{"compound": "ZrAuAl", "space_group": "F-43m", "system": "+2% biaxial strain in the (001) plane, other dimensions held", "method": "PBEsol", "computed E_g [eV]": 0.4}
{"compound": "CsIrS2", "space_group": "R3m", "method": "HSE06", "computed E_g [eV]": 2.4}
{"compound": "InHfF5", "space_group": "Imm2", "system": "on the lattice of InTiF5", "method": "HSE06", "computed E_g [eV]": 4.1}
{"compound": "Co2PdPtNi8", "space_group": "C2/m", "method": "r2SCAN+rVV10", "computed E_g [eV]": 0.0}